Calculated properties

| formula | space group | system | theory | remark | result |
|---|---|---|---|---|---|
| α-cristobalite SiO$_2$(101) surface with 4.9 single silanol groups/nm² | - | reaction Ta-O-H* + ZnEt2 → Ta-O-ZnEt* + C2H6 (next cycle's ligand exchange; following O-H* + TaCl5 → O-TaCl4* + HCl and then O-TaCl4* + H2O → O-TaCl3(OH)* + HCl and then O-TaCl3(OH)* + H2O → O-TaCl2(OH)2* + HCl and then O-TaCl2(OH)2* + H2O → O-TaCl(OH)3* + HCl and then O-TaCl(OH)3* + H2O → O-Ta(OH)4* + HCl; the grafted Ta is bonded to one O and one OH of the surface), computational cell spanning 1.63 nm^2 | rev-vdW-DF2//r²SCAN+rVV10 | r2SCAN+rVV10 missed its lab check on barriers | intrinsic activation energy (adsorbed state to transition state) 0.26 eV; transition-state energy relative to the separated reactants -0.35 eV; reverse activation energy from an intermediate 1.27 eV; overall barrier E$_b$ (biggest climb from any state to a downstream state, up to and including desorption) 0.26 eV |
| alpha-aluminum(III) oxide | - | Ga substitutional on Al paired with a N substitutional on O, charge +2, spin 1/2, about C1 symmetry, nucleus: Al with 5 O at 1.84 to 1.98 Å and 1 N at 1.96 Å, 1.96 Å from the atom with the most spin | HSE06 | - | aluminum-27 nuclear quadrupole coupling eQV_zz/h 4.38 MHz; EFG asymmetry parameter η 0.64; N↑ − N↓ in the atom's Voronoi cell -0.004 electrons; site-projected net spin of s character (PAW sphere) -0.002 electrons; N$_p$↑ − N$_p$↓ in the atom's PAW sphere -0.004 electrons |
| Al substituting for Si at the coincidence interface of tetragonal MoSi$_2$(110) with Ru(0001) | - | most compressed Si site substituted, 1.24 nm² of interface per solute atom, supercell of 7:19 surface unit cells, rotated 4.2°, strain on Ru 1.6% and 1.3% | r2SCAN | not checked against measurements; an idealized interface, with no sites tried inside the Ru | impurity segregation energy with respect to a substitutional lattice site in bulk MoSi$_2$ (negative if bound) 0.03 eV |
| cadmium(II) telluride | - | Ni substitutional on Cd, spin magnetic moments of 2 and 1 μB in charge states 0 and -1, respectively | HISS | from an extrapolated curve; such barriers missed their lab check, and real ones can be far lower | classical activation energy for hole capture at charge -1, from the CC diagram 1.52 eV |
| Cu diffusion along the Σ7 (0001) twist grain boundary in hcp Ru | - | - | r2SCAN | this method missed its lab check | migration barrier of the Cu_Ru–V_Ru complex in the [3$\bar{1}$$\bar{2}$0] direction 1.61 eV; migration barrier of the Cu_Ru–V_Ru complex in the [$\bar{1}$5$\bar{4}$0] direction 1.61 eV |
| Zn substituting for Si at the (131) twin boundary in C54 TiSi2 | - | substituting for Si 1.4 Å from the boundary plane, one solute atom per 0.73 nm², with a the shortest axis and c the longest | r2SCAN | not checked against measurements | impurity segregation energy with respect to a substitutional lattice site in bulk TiSi$_2$ (negative if bound) -0.40 eV |
| pristine GaN (10$\bar{1}$0) facet | - | I atom (bonded to Ga of the surface) of reacted SiH2I2 (split into H2ISi (on Ga and N) and I (on Ga)), areal coverage of 1.01 per square nanometer | PBEsol ΔSCF on r²SCAN+rVV10 geometries | its lab check passed, but had no case like this; other products may be lower | I 3d5/2 BE (vs. E$_{vac}$ of the adsorbate-free surface, one-point calibration to experiment) 624.58 eV |
| m-zirconium(IV) oxide | - | F substitutional on O paired with an Y substitutional on Zr, charge +1, spin 1/2, on the O site with 3 Zr at a mean 2.09 Å, about C1 symmetry, nucleus: Zr with 7 O at 2.06 to 2.27 Å, 4.3 Å from the atom with the most spin | HSE06 | the isotropic part lacks core polarization | ⁹¹Zr anisotropic hyperfine coupling constant b (A∥ = a + 2b) -0.45 MHz |
| baddeleyite-type hafnium(IV) oxide | - | Lu substitutional on Hf paired with a W substitutional on Hf, charge -1, spin 1, about C1 symmetry, nucleus: Hf with 7 O at 2.04 to 2.24 Å, 3.4 Å from the atom with the most spin | DD-PBE0 on HSE06 geometries | - | N↑ − N↓ in the atom's Voronoi cell 0.004 electrons |
| COOH(ads) on Mo(321) with an initial acetylacetonate coverage of 1.8 per nm² | - | 1.67 nm² cell, acac: acetylacetonate | rev-vdW-DF2 | the layer has a lower arrangement that the search missed | net charge of the adsorbed species by Bader analysis -0.91 e; ΔΦ$_{ads}$ 0.09 eV; highest harmonic vibrational frequency of the adsorbate 3519 cm-1 |
| zero-bias junction of FE HfO$_2$(001) (Pca2_1) with Ti-terminated TiN(111) on both sides | - | 8 cation planes thick, rock-salt TiN strained to fit the film, abrupt single-domain model, polarization counted from cubic fluorite, with 1/2 O removed and 1/2 N added for each outermost cation at its top interface, at the top electrode | r²SCAN+rVV10 | this method missed its lab check; a band edge is near the Fermi level in r2SCAN+rVV10, so carriers may spill into the film; includes any change in the interface's bonding | effective screening length of the electrodes 0.117 Å |
| elemental silicon | - | Pt on a lattice site paired with Sn on a lattice site, lowest-energy configuration for each charge state | HSE06 | - | minimum eigenvalue of the elastic dipole tensor P(q = -1), electron chemical potential at the VBM (positive for a defect that expands the host) -2.2 eV; intermediate principal component of the defect elastic dipole in charge state -1, Fermi energy at the valence-band maximum, positive for a defect that expands the host 5.6 eV; most positive principal value of the elastic dipole tensor for charge state -1, Fermi level pinned at the VBM (positive for an expansive defect) 14.4 eV |
| iridium (100) substrate carrying an adsorbed layer of atomic boron | - | periodic surface cell of 1.19 square nanometres | RPBE//rev-vdW-DF2 | the surface itself rearranges; may be far too high, as forms that rebuild the surface were set aside | average formation energy per adsorbate at a coverage of 19.3 nm⁻², relative to gas-phase BH$_3$ and H$_2$ -1.46 eV |
| cleavage of the Si-N bond in Si(NH$_2$)$_2$(OH)-NH$_2$ (a Si3N4 model cluster) by aqueous F⁻ | - | associative pathway, 3 additional explicit waters, etchant concentration 1 mol/L | DLPNO-CCSD(T)/CBS//B3LYP-D4 plus ωB97M-V/SMD solvation | this method missed its lab check | ΔG(INT3, adduct) vs. separated reactants at 25 °C 37.1 kJ/mol |
| NbC | Fm-3m | (111) surface, 15.5 Å slab, with a stepped cut in a cell of 6.34 × 6.34 Å at 60°, on one of the slab's two faces, for the Nb atom 1.82 Å below the outermost atom | r2SCAN | r2SCAN probably overstates the clean faces' magnetism; may depend on the slab's thickness | Bader charge 1.39 e; minimum Nb-C distance 2.16 Å |
| hafnium zirconate | Pc | Sc substitutional on Hf paired with a W substitutional on Hf, polar orthorhombic phase, Hf and Zr in alternate (001) planes, charge +1, atom: O with 1 W at 1.81 Å, 1 Zr at 2.36 Å and 1 Sc at 2.38 Å, 1.8 Å from the defect | PBEsol ΔSCF on r²SCAN geometries | such values missed their lab check | O 1s core-level shift relative to the same site in the perfect crystal 1.03 eV; O 1s binding energy minus its site-averaged value in the defect-free lattice 0.80 eV |
| gas-phase ligand transfer BCl$_3$ + Si(CH$_3$)$_3$N(CH$_3$)$_2$ → BCl$_2$N(CH$_3$)$_2$ + SiCl(CH$_3$)$_3$ | - | - | ωB97X-D3(BJ) | - | ΔS$_r$(T = 298 K, P = 1 bar) -4.7 J/(mol K); zero-point energy difference (products minus reactants) 5.2 kJ/mol |
| gaseous PtI3 | - | name: platinum triiodide | G0W0@ωB97X-D3(BJ)//ωB97X-D3(BJ) | not checked against measurements | IE of occupied level 13, numbered from the top with degenerate levels merged 12.0 eV; IE of occupied level 14, numbered from the top with degenerate levels merged 12.4 eV; IE of occupied level 15, numbered from the top with degenerate levels merged 12.9 eV; IE of occupied level 16, numbered from the top with degenerate levels merged 13.1 eV; IE of occupied level 17, numbered from the top with degenerate levels merged 13.1 eV; IE of occupied level 18, numbered from the top with degenerate levels merged 13.4 eV |
| InGaZnO4 | P2/m | Li on Zn's site next to W on In's site, Ga and Zn ordered in rows, charge 0, spin 1, on the In site with 6 O at a mean 2.19 Å, about C1 symmetry, nucleus: O with 1 W at 1.98 Å, 1 Li at 2.05 Å and 2 In at 2.17 to 2.21 Å, 1.98 Å from the atom with the most spin | HSE06 | sensitive to the k-mesh | ¹⁷O hyperfine coupling (A$_{xx}$ + A$_{yy}$ + A$_{zz}$)/3 -2.18 MHz; A$_{dip}$(¹⁷O) (A∥ = A$_{iso}$ + 2A_dip) -3.76 MHz; eQV_zz/h at the ¹⁷O nucleus 2.49 MHz; EFG asymmetry parameter η 0.32; N↑ − N↓ in the atom's Voronoi cell 0.054 electrons; N$_p$↑ − N$_p$↓ in the atom's PAW sphere 0.007 electrons |
| InAlP2 | P-4m2 | Si on Al's site, in the growth that favours it most, with chemical potentials relative to the elements of -0.25 eV for Si and -1.38 eV for Al | r²SCAN with HSE06 band edges | the defect may not keep this charge in a larger cell; not checked against measurements | formation energy E$_f$ of the defect with charge -1 for a Fermi level at the top of the valence band 3.92 eV |
| Si-rich a-SiN:H with 13 at.% H (Si$_{52}$N$_{56}$H$_{16}$ model) | - | one Ar atom, lowest-energy site in one cell, centered 2.47 Å from the nearest atom of the pristine glass, shortest contact Ar–H 2.62 Å | PBE0-D3(BJ) on r²SCAN+rVV10 geometries | not checked against measurements; the glass is a bond-switching model | solution energy E$_{sol}$ (gas-phase reference, negative = bound) -0.02 eV |
| cubic IrAl | Pm$\bar{3}$m | Cu diffusion via vacancies, Ir-site substitutional–vacancy pair, vacancy also on the Ir site | optB86b-vdW on r²SCAN geometries | the same calculation in r2SCAN missed its lab check; may not be converged with the cell's size; an upper bound | activation energy of diffusion at a fixed vacancy concentration 4.32 eV |
| the gas-phase protolysis Ti(NH2)CpCl2 + NH3 → Ti(NH2)2CpCl + HCl | - | - | CCSD(T)//ωB97X-D3(BJ) | the same calculation in ωB97M-V missed its lab check on transition metals' reaction enthalpies | enthalpy of reaction at 298 K 90.2 kJ/mol |
| amorphous GaZnO_x (Ga/Zn = 1/1) | - | O atom (neighbours Ga at 1.81 Å (which has 4 O), Zn at 1.92 Å (4 O), Ga at 1.95 Å (5 O)), quenched, defect-free, sample ID 4 | r²SCAN ΔSCF | not checked against measurements; a learned potential made the glass | core-electron binding energy shift ΔCEBE of O 1s from the O mean in the defect-free film -0.02 eV |
| the gas-phase dissociation SeMePh⁺ → SePh⁺ + CH3 | - | - | ωB97M-V//ωB97X-D3(BJ) | not checked against measurements | E$_{diss}$ at 0 K 3.03 eV |
| vertically stacked bilayer of ZrSSe over ZrS$_2$ (ZrSSe ordered S-Zr-Se from below) in AbC AbC stacking | - | stacking written from the bottom layer up, anion sites capitalized, lattice mismatch fully accommodated by strain | LDA | not checked against measurements | valence-band maximum (VBM) vs. vacuum above the slab -5.885 eV; E$_C$ − E$_{vac}$,top -5.599 eV |
| Si$_{0.5}$Ge$_{0.5}$(100)-p(2×2) (clean, asymmetric-dimer model) | - | P atom (bonded to 3 H, and to Si of the surface) of intact adsorbed PH3, areal coverage of 0.82 per square nanometer | PBEsol ΔSCF on r²SCAN+rVV10 geometries | not checked against measurements; one random arrangement of the alloy | P 2p3/2 chemical shift referenced to the phosphorus atom bonded to 3 H in the free PH$_3$ molecule -0.47 eV |
| TaCl5 adsorbed on fluorinated bixbyite In2O3(111), with 3.4 bridging F per nm² | - | coverage 0.56 per nm², intact | RPBE-D3//r²SCAN+rVV10 | not checked against measurements; a bond of the surface opens | E$_{ad}$ (negative values indicate attraction to the surface) -1.43 eV |
| cubic diamond (carbon) | - | S-vacancy complex, lowest-energy configuration for each charge state | DD-r²SCAN | - | double acceptor level (2-/1-) above E$_v$ 4.82 eV; d(E$_T$ − E$_V$)/dp, -1/-2 level 11 meV/GPa; pressure derivative of the (-1/-2) level depth below the conduction-band minimum -5 meV/GPa |
| amorphous phase of SnO$_2$ | - | one He atom, lowest-energy site in one cell, centered 2.41 Å from the nearest atom of the pristine glass, shortest contact He–O 2.47 Å | PBE0-D3(BJ) on r²SCAN+rVV10 geometries | not checked against measurements; a learned potential made the glass | solution energy E$_{sol}$ (gas-phase reference, negative = bound) 0.13 eV |
| freestanding Hf$_{0.5}$Zr$_{0.5}$O$_2$ membrane with (111) faces and 6 cation layers, derived from the polar oIII polymorph (Pca2_1) | - | polar axis c, Hf and Zr in alternate planes, with 1 × (OH⁻ added on the positive face and H⁺ added on the negative face), doped with 1 Si for Hf per 45 Å² cell, dopants in the middle layers | PBEsol on r²SCAN+rVV10 geometries | not checked against measurements; sensitive to the arrangement of H; its sign can depend on which middle layer the dopants took | change in the vacuum level difference across the slab relative to the undoped slab (positively polarised face minus negatively polarised face) 0.31 eV |
| elementary step Ni(C$_2$H$_5$)Cl* + * → Ni(C$_2$H$_4$)Cl* + H* on NiAl(100) with Al termination | - | - | r²SCAN+rVV10//rev-vdW-DF2 | this method puts whole depositions too far uphill | surface reaction energy ΔE, each adsorbate in its own cell -0.30 eV |